Calculated properties

La2BaO4 [Fd-3m, no. 227] was studied in DFT (r2SCAN), where its ρ equals 5.51 g/cm³, its ΔE vs. competing phases equals 22 meV atom⁻¹ and its cohesive energy equals 6.45 eV/atom. Within r2SCAN+U, LiFeTi2O6 [R3] is found to have a ρ of 4.20 g/cm³ and a ΔE vs. competing phases of 27 meV atom⁻¹. Nb8MoC9 [I4/mmm] was studied in DFT (r2SCAN), where its ρ equals 7.83 g/cm³, its ΔE vs. competing phases equals 40 meV atom⁻¹, its cohesive energy equals 7.53 eV/atom and its total DOS at the Fermi energy equals 0.32 per eV per atom. Within r2SCAN+rVV10, MoNOF7 [R3m, no. 160] is found to have a ρ of 3.28 g/cm³, a ΔE vs. competing phases of 34 meV atom⁻¹ and a cohesive energy of 4.02 eV/atom. HgSe3 [C2, no. 5] was studied in r2SCAN+rVV10, where its ρ equals 6.88 g/cm³, its ΔE vs. competing phases equals 34 meV atom⁻¹ and its cohesive energy equals 2.31 eV/atom. Within DFT (r2SCAN), BeAc2O4 [Pnma, no. 62] is found to have a ρ of 9.15 g/cm³ and a cohesive energy of 6.59 eV/atom. Within DFT (r2SCAN), In2YN3 [Cmc21, no. 36] is found to have a ρ of 6.10 g/cm³, a ΔE vs. competing phases of 83 meV atom⁻¹ and a cohesive energy of 4.52 eV/atom. Within DFT (r2SCAN), NiBi2O6 [Pbcn, no. 60] is found to have a ρ of 8.56 g/cm³, a ΔE vs. competing phases of 73 meV atom⁻¹ and a cohesive energy of 3.88 eV/atom. Within DFT (PBEsol), ScO [P63/mmc, no. 194] is found to have a ρ of 4.68 g/cm³, a ΔE vs. competing phases of 8 meV atom⁻¹ and a total DOS at the Fermi energy of 0.30 per eV per atom. InY3N3 [P4/mmm, no. 123] was studied in DFT (r2SCAN), where its ρ equals 6.15 g/cm³, its ΔE vs. competing phases equals 142 meV atom⁻¹, its cohesive energy equals 5.70 eV/atom and its total DOS at the Fermi energy equals 0.16 per eV per atom. AgNiCoO4 [P21/m] was studied in DFT (r2SCAN), where its ρ equals 6.24 g/cm³, its ΔE vs. competing phases equals 7 meV atom⁻¹ and its cohesive energy equals 4.33 eV/atom. PbCa2 [Pnma, no. 62] was studied in DFT (r2SCAN), where its ρ equals 4.88 g/cm³, its ΔE vs. competing phases equals -88 meV atom⁻¹ and its cohesive energy equals 3.05 eV/atom. Within DFT (r2SCAN), SnPd3Mg6 [Cmmm, no. 65] is found to have a ρ of 5.02 g/cm³, a ΔE vs. competing phases of 52 meV atom⁻¹, a cohesive energy of 3.05 eV/atom and a total DOS at the Fermi energy of 0.29 per eV per atom. Ga2Mo2C [P63/mmc, no. 194] was studied in DFT (r2SCAN), where its ρ equals 7.89 g/cm³, its ΔE vs. competing phases equals 22 meV atom⁻¹, its cohesive energy equals 5.06 eV/atom and its total DOS at the Fermi energy equals 0.35 per eV per atom. Hf3OS5 [Cm] was studied in r2SCAN+rVV10, where its ρ equals 6.14 g/cm³, its ΔE vs. competing phases equals 85 meV atom⁻¹ and its cohesive energy equals 6.33 eV/atom. Within DFT (r2SCAN), GePN3 [Cc, no. 9] is found to have a ρ of 4.03 g/cm³, a ΔE vs. competing phases of 28 meV atom⁻¹ and a cohesive energy of 4.60 eV/atom. ScFeMgO4 [P4122, no. 91] was studied in r2SCAN+U, where its ρ equals 4.03 g/cm³ and its ΔE vs. competing phases equals 43 meV atom⁻¹. Within DFT (r2SCAN), Bi5Ge2O12 [C2/m, no. 12] is found to have a ρ of 8.68 g/cm³, a ΔE vs. competing phases of 87 meV atom⁻¹, a cohesive energy of 4.19 eV/atom and a total DOS at the Fermi energy of 0.12 per eV per atom. Sn2ZnCdGeTe3Se2 [P3m1, no. 156] was studied in DFT (r2SCAN), where its ρ equals 5.80 g/cm³, its ΔE vs. competing phases equals 51 meV atom⁻¹ and its cohesive energy equals 2.87 eV/atom. IrFe3YAs12 [R-3, no. 148] was studied in DFT (PBEsol), where its ρ equals 7.87 g/cm³ and its ΔE vs. competing phases equals -2 meV atom⁻¹. Sc4TiGe2Nb2N10 [P-3m1] was studied in DFT (r2SCAN), where its ρ equals 5.46 g/cm³, its ΔE vs. competing phases equals 73 meV atom⁻¹, its cohesive energy equals 6.12 eV/atom and its total DOS at the Fermi energy equals 0.24 per eV per atom. HfSbTe [Immm, no. 71] was studied in DFT (r2SCAN), where its ρ equals 9.31 g/cm³, its ΔE vs. competing phases equals -2 meV atom⁻¹, its cohesive energy equals 4.46 eV/atom and its total DOS at the Fermi energy equals 0.16 per eV per atom. As measured, CuN3 (I41/a) has a density of 3.26 g/cm³ (293 K). Within r2SCAN+rVV10, CuN3 [I41/amd, no. 141] is found to have a ρ of 3.85 g/cm³, a ΔE vs. competing phases of 598 meV atom⁻¹ and a cohesive energy of 4.07 eV/atom. Within r2SCAN+U, orthorhombic NiGdO3 is found to have a ρ of 8.08 g/cm³ and a ΔE vs. competing phases of -23 meV atom⁻¹.